First-principles data

| Crystal | System | Method | Remark | Result |
|---|---|---|---|---|
| amorphous In-Ga-Zn oxide (In:Ga:Zn = 1:1:4) | Zn atom (bonded to 4 O at 1.90 to 2.04 Å) (the lower in coupling of 2 such), defect-free, quenched sample 1 | LAK on r²SCAN geometries | such values missed their lab check; a learned potential made the glass | quadrupole coupling C_Q of ⁶⁷Zn -18.5 MHz |
| amorphous form of InGaZnO4 | Zn atom (bonded to 5 O; 3.62 Å from the defect) at an O vacancy holding two H (charge 0; as two H on metals; the missing O was bonded to 3 In and 1 Ga; nearest metals Ga at 1.7 Å, In at 2.1 Å, In at 2.3 Å, In at 2.6 Å and Zn at 3.4 Å) | HSE06 on r²SCAN geometries | such values missed their lab check; a learned potential made the glass | quadrupole coupling C_Q of ⁶⁷Zn 31.9 MHz |
| amorphous In-Ga-Zn oxide (In:Ga:Zn = 2:1:2) | Zn atom (bonded to 5 O; 3.47 Å from the defect) at an O vacancy holding one H (charge +1; as H on metal; the missing O was bonded to 1 In, 1 Ga and 1 Zn; nearest metals Ga at 1.6 Å, Zn at 2.0 Å, In at 2.4 Å, Zn at 3.5 Å and Zn at 3.7 Å) | DFT-r2SCAN | such values missed their lab check; a learned potential made the glass | quadrupole coupling C_Q of ⁶⁷Zn -14.3 MHz; field-gradient asymmetry η 0.83 |
| amorphous mixed oxide of indium, gallium and zinc in the atomic proportions 2:1:1 | Zn atom (bonded to 4 O; 3.49 Å from the defect) at an O vacancy (charge 0; the missing O was bonded to 1 In, 1 Ga and 1 Zn; nearest metals Zn at 1.5 Å, Ga at 1.7 Å, In at 2.1 Å, Ga at 2.9 Å and Zn at 3.5 Å) | LAK on r²SCAN geometries | such values missed their lab check; a learned potential made the glass | quadrupole coupling C_Q of ⁶⁷Zn 22.9 MHz |
| amorphous indium-zinc oxide (1:3 In:Zn) | Zn atom (bonded to 3 O; to 5 O without the defect; 1.92 Å from the defect) at an O vacancy (charge 0; the missing O was bonded to 1 In and 3 Zn; nearest metals In at 1.7 Å, Zn at 1.8 Å, Zn at 1.9 Å, Zn at 2.3 Å and Zn at 3.4 Å) | LAK on r²SCAN geometries | such values missed their lab check; a learned potential made the glass | quadrupole coupling C_Q of ⁶⁷Zn 12.0 MHz |
| amorphous In-Ga-Zn oxide (In:Ga:Zn = 4:2:3) | Zn atom (bonded to 4 O at 1.90 to 2.09 Å), defect-free, quenched sample 3 | HSE06 on r²SCAN geometries | such values missed their lab check; a learned potential made the glass | quadrupole coupling C_Q of ⁶⁷Zn 20.2 MHz |
| amorphous mixed oxide of indium, gallium and zinc in the atomic proportions 1:3:6 | Zn atom (bonded to 4 O at 1.90 to 2.07 Å), non-defective cell, melt-quench realization 4 | r²SCAN with semicore states | such values missed their lab check; a learned potential made the glass; the sign means little, as η is near 1 | quadrupole coupling C_Q of ⁶⁷Zn 20.9 MHz |
| amorphous gallium-zinc oxide (1:2 Ga:Zn) | Zn atom (bonded to 4 O; 3.60 Å from the defect) at an O vacancy holding one H (charge -1; as H on metal; the missing O was bonded to 1 Ga and 3 Zn; nearest metals Zn at 1.5 Å, Zn at 1.6 Å, Zn at 1.8 Å, Zn at 2.0 Å and Zn at 3.3 Å) | LAK on r²SCAN geometries | such values missed their lab check; a learned potential made the glass; metals trap two of the electrons, and in HSE06 such forms are almost never as stable as charge +1 | quadrupole coupling C_Q of ⁶⁷Zn -22.4 MHz |
| amorphous In-Ga-Zn oxide (In:Ga:Zn = 1:1:2) | Zn atom (bonded to 4 O; 3.93 Å from the defect) at an O vacancy (charge 0; the missing O was bonded to 2 In and 2 Zn; nearest metals Zn at 1.7 Å, In at 1.7 Å, In at 2.3 Å, Zn at 3.0 Å and Ga at 3.5 Å) | HSE06 on r²SCAN geometries | such values missed their lab check; a learned potential made the glass; the structure isn't a minimum in HSE06 | quadrupole coupling C_Q of ⁶⁷Zn -5.5 MHz |
| amorphous gallium-zinc oxide (1:5 Ga:Zn) | Zn atom (bonded to 4 O; 3.99 Å from the defect) at an O vacancy holding two H (charge 0; as two H on metals; the missing O was bonded to 2 Ga and 1 Zn; nearest metals Ga at 1.7 Å, Zn at 1.9 Å, Ga at 2.9 Å, Zn at 3.4 Å and Zn at 3.6 Å) | LAK on r²SCAN geometries | such values missed their lab check; a learned potential made the glass; includes a lasting rearrangement of the glass | quadrupole coupling C_Q of ⁶⁷Zn 26.9 MHz |
| amorphous mixed oxide of indium, gallium and zinc in the atomic proportions 1:2:1 | Zn atom (bonded to 4 O at 1.90 to 2.18 Å), non-defective cell, melt-quench realization 1 | DFT-r2SCAN | such values missed their lab check; a learned potential made the glass; the sign means little, as η is near 1 | quadrupole coupling C_Q of ⁶⁷Zn 28.9 MHz; field-gradient asymmetry η 0.95 |
| amorphous In-Ga-Zn oxide (In:Ga:Zn = 5:1:6) | Zn atom (bonded to 5 O; to 4 O without the defect; 3.94 Å from the defect) at interstitial H (charge -1; as a hydroxyl; nearest metals Zn at 2.4 Å, Zn at 2.5 Å, In at 2.5 Å, Zn at 2.5 Å and In at 2.9 Å) | DFT-r2SCAN | such values missed their lab check; a learned potential made the glass; metals trap two of the electrons, and in HSE06 such forms are almost never as stable as charge +1; includes a lasting rearrangement of the glass | quadrupole coupling C_Q of ⁶⁷Zn 8.6 MHz; field-gradient asymmetry η 0.66 |